formula, symmetry, case, functional, effective mass of electrons [m_e]
Zn2Cd3STe4, No. 8, at 2 GPa, r²SCAN, 0.11